Task: estimate the r2SCAN meta-GGA result for CeWO5 [C2/c].
Answer: calculated band gap 1.52 eV

Task: estimate the r2SCAN meta-GGA result for Zr2IrAl3 [R-3m].
Answer: calculated band gap 0.00 eV

Task: estimate the HSE06 hybrid DFT result for CrZrO4 [P2/c].
Answer: calculated band gap 2.31 eV

Task: estimate the HSE06 hybrid DFT result for KEuFeO3 [Cmcm].
Answer: calculated band gap 0.00 eV

Task: estimate the HSE06 hybrid DFT result for MgWFe4 [F-43m].
Answer: calculated band gap 0.00 eV

Task: estimate the HSE06 hybrid DFT result for C18H34MgN4O14 [P-1].
Answer: calculated band gap 4.17 eV

Task: estimate the r2SCAN meta-GGA result for PaRh2Pt [P4/mmm].
Answer: calculated band gap 0.00 eV

Task: estimate the GW (G₀W₀@r²SCAN) result for Ba2SrO3 [Immm].
Answer: calculated band gap 4.14 eV

Q: What does HSE06 hybrid DFT give for BaF3 [R-3m]?
A: The calculated band gap is 2.97 eV.

Q: What does HSE06 hybrid DFT give for Sr2RuO5 [Pnma]?
A: The calculated band gap is 1.54 eV.

Task: estimate the r2SCAN meta-GGA result for BaRuN3 [Cmcm].
Answer: calculated band gap 0.00 eV

Q: What does r2SCAN meta-GGA give for Ag2Au3Zn3 [Immm]?
A: The calculated band gap is 0.00 eV.